Compound, Symmetry, System, Theory, Remark, Result
monoclinic CuBe₃Se₂Te₂, No. 5, -, vdW-DF-cx, -, N(E) within ~0.4 eV of EF 0.464 states/eV per atom
tetragonal AgCsCl₃, No. 139, -, r2SCAN meta-GGA, doubtful, N(E) within ~0.4 eV of EF 0.228 states/eV per atom
rhombohedral VHf₃Te₈, No. 166, -, rev-vdW-DF2, doubtful, N(E) within ~0.4 eV of EF 0.574 states/eV per atom; largest on-site spin moment 0.000 Bohr magnetons; spin polarization ratio near the Fermi energy 39.47 %
La3Zn2Sn2, Immm, -, BEEF-vdW, -, N(E) within ~0.4 eV of EF 0.901 states/eV per atom
Ti2TaSb, P42/mmc, "neutral Sb vacancy, 32-atom cell", GGA-PBEsol, -, N(E) within ~0.4 eV of EF 1.369 states/eV per atom
TaNiSi, Pnma, -, GGA-PBEsol, -, N(E) within ~0.4 eV of EF 0.560 states/eV per atom; isotropic shear modulus μ (Hill approximation) 105.2 GPa; Hill-averaged Young's modulus 275.0 GPa; VRH Poisson's ratio 0.307; vL (polycrystal) 5.785 km s⁻¹; transverse elastic wave velocity in the polycrystal 3.054 km s⁻¹
trigonal GaZn₂Y₃, No. 164, -, r2SCAN meta-GGA, -, N(E) within ~0.4 eV of EF 0.672 states/eV per atom
rhombohedral MnSc₃Mg₂S₈, No. 166, "Bi dopant on a Mg site (Bi_Mg), 1 out of 4", r2SCAN meta-GGA, -, N(E) within ~0.4 eV of EF 0.133 states/eV per atom; spin polarization ratio near the Fermi energy 96.56 %; total spin moment ms of the cell 9 Bohr magnetons; largest on-site spin moment 4.364 Bohr magnetons
hexagonal InPdSr, No. 187, -, HSE06 hybrid DFT, -, N(E) within ~0.4 eV of EF 0.527 states/eV per atom
orthorhombic Mn₂FeV₃Ge₂N₂, No. 42, -, GGA-PBEsol, doubtful, N(E) within ~0.4 eV of EF 0.840 states/eV per atom; spin polarization ratio near the Fermi energy -1.37 %; largest on-site spin moment 1.875 Bohr magnetons; excess enthalpy over a mechanical mixture of I4/mcm Fe₂MnGeN and I4/mcm V₂MnGeN -3.592 meV/atom
Sc4Rh2CuZn, R-3m, -, BLYP, -, N(E) within ~0.4 eV of EF 0.664 states/eV per atom
trigonal Pt₈Rh₁₁CuRu₂₀, No. 156, -, SG4, -, N(E) within ~0.4 eV of EF 1.160 states/eV per atom